Calculated properties

## clean Cu(111) surface after addition of 4.6 N/nm², recoil ejection of N from the surface, momentum imparted along the outward normal to N lying 0.03 Å below the uppermost atom and held to the surface by 4 N-Cu bonds, 0.66 nm² surface cell at 0 K
r2SCAN results
average N-Cu bond length to the surface before the kick: 1.87 Å
q_Bader of the kicked N (before the kick): -1.05 e
average Bader charge on the bonded Cu neighbours prior to recoil: 0.36 e